amorphous SiO2 with 4.1 OH per nm², TiI4 adsorbed on a full inhibitor layer of (dimethylamino)trimethylsilane (bound by SiMe3(NMe2) + H* → SiC3H9* + C2H7N; 2.8 per nm²), 1.45 nm² cell | r2SCAN+rVV10 (remark: not checked against measurements; one patch of a glass that a learned potential made; the slab has a lower form) | molecular adsorption energy (negative if bound) -0.47 eV
bare TiN(100) surface, reaction 2 PC6H6O3* → PC6H6O2* + PC6H5O3* + HO* at a full inhibitor layer of phenylphosphonic acid (bound by PhPO3H2 → PC6H6O3* + ½ H2; 4.5 per nm²), 1.78 nm² cell | transition-state theory on r2SCAN+rVV10 (remark: this method missed its lab check on layers' densities and losses; a higher saddle may lie on the way; faster ways of decomposing weren't searched; other bonds change too; the product can fall back, so it assumes a further step that takes 1 s; the products may lie far above their lowest places; with estimated vibrations) | log10 of the net rate per site in s⁻¹, ignoring competing reactions (150 °C) -16.7 | log10 of the net rate per site in s⁻¹, ignoring competing reactions (250 °C) -13.4 | log10 of the net rate per site in s⁻¹, ignoring competing reactions (350 °C) -11.1 | log10 of the net rate per site in s⁻¹, ignoring competing reactions (450 °C) -9.4
clean (111) surface of copper, reaction [C4H7O2]* + HfCl4 → Cl* + [C4H7O2]HfCl3* at a full inhibitor layer of butanoic acid (bound by nPrCOOH → C4H7O2* + ½ H2; 6.1 per nm²), less one molecule per cell,, 1.48 nm² cell | r2SCAN+rVV10 (remark: not checked against measurements) | reaction energy (from the separated reactants to the adsorbed products) -1.71 eV
clean (0001) surface of ruthenium, reaction C3H8N* + H2O → NMe3 + OH* at a full inhibitor layer of trimethylamine (bound by NMe3 → C3H8N* + ½ H2; 3.2 per nm²), 1.57 nm² cell | r2SCAN+rVV10 | Bader charge of the reacting C atom at the transition state -0.02 e | Bader charge of the reacting N atom at the transition state -1.01 e | Bader charge of the reacting O atom at the transition state -1.15 e | Bader charge of the reacting H atom at the transition state 0.43 e
clean amorphous HfO₂, reaction [C6H5N]H* + HfCl4 → [C6H5N]HfCl3* + HCl at a full inhibitor layer of aniline (bound by aniline → C6H6N* + H*; 1.7 per nm²), less one molecule per cell,, 1.19 nm² cell | rev-vdW-DF2//r2SCAN+rVV10 (remark: not checked against measurements; one patch of a glass that a learned potential made; the reference layer relaxed to a lower form) | reaction energy (from the separated reactants to the separated products) -0.95 eV
non-crystalline Al₂O₃ with 7.2 surface OH groups per square nanometer, reaction O-H* + MoO2(acac)2 → O-MoO2(acac)* + Hacac (MoO2(acac)2 = bis(acetylacetonato)dioxomolybdenum) at a full inhibitor layer of aniline (bound by aniline + OH* → C6H6N* + H2O; 4.5 per nm²), 1.11 nm² cell | r2SCAN+rVV10 (remark: not checked against measurements; a surface atom is drawn up, over an unknown barrier; crowded by its periodic images; from a constrained structure, not a true saddle; one patch of a glass that a learned potential made; the slab has a lower form) | activation barrier (from the adsorbed state) 5.08 eV
clean (110) surface of tungsten, reaction [C5H14NSi]* + AlEt3 → Et* + [C5H14NSi]AlEt2* (AlEt3 = triethylaluminium) at a full inhibitor layer of (dimethylamino)trimethylsilane (bound by SiMe3(NMe2) → SiC5H14N* + ½ H2; 2.0 per nm²), 1.48 nm² cell, gas at 10 Pa | transition-state theory on rev-vdW-DF2//r2SCAN+rVV10 (remark: not checked against measurements; the product can fall back, so it assumes a further step that takes 1 s; with estimated vibrations) | log10 of the net rate per site in s⁻¹, ignoring competing reactions (150 °C) -20.4
H-terminated Si(100)-(2×1), one H per surface dimer atom, reaction Si-H* + MoOCl4 → Si-Cl* + MoHOCl3, 1.18 nm² cell, gas at 10 Pa | transition-state theory on optB88-vdW//r2SCAN+rVV10 (remark: r2SCAN+rVV10 missed its lab check on sticking probabilities; an electron probably moves on adsorption) | log10 of the net rate per site in s⁻¹, ignoring competing reactions (150 °C) -0.7 | log10 of the net rate per site in s⁻¹, ignoring competing reactions (250 °C) -0.7 | log10 of the net rate per site in s⁻¹, ignoring competing reactions (350 °C) -0.6 | log10 of the net rate per site in s⁻¹, ignoring competing reactions (450 °C) -0.6
clean (110) surface of molybdenum, reaction C3H4F3S* → C3H4F3* + S* at a full inhibitor layer of CF3C2H4SH (bound by CF3C2H4SH → C3H4SF3* + ½ H2; 5.9 per nm²), 1.54 nm² cell | transition-state theory on optB88-vdW//r2SCAN+rVV10 (remark: r2SCAN+rVV10 missed its lab check on layers' densities and losses; the top and products are at different molecules of the layer; with estimated vibrations) | Arrhenius activation energy of the forward reaction (250 °C) 0.54 eV | log10 of the rate constant of the forward reaction in s⁻¹ (250 °C) 8.3 | log10 of the forward rate per site in s⁻¹, ignoring the reverse reaction (250 °C) 8.3